DFT results

formula & system & method & Pt-Br bond length (avg.) [Å] & Pt-C bond length (avg.) [Å] & smallest intermolecular H–H separation [Å] & intermolecular d$_{min}$(Br···H) [Å] & intermolecular d$_{min}$(C···H) [Å] & intermolecular d$_{min}$(Pt···C) [Å] \\
\hline
solid Pt(cod)(Me)Br & molecular crystal, space group P212121, 4 formula units per primitive cell & rev-vdW-DF2 & 2.479 & 2.190 & 2.05 & 2.73 & 2.87 & 3.82 \\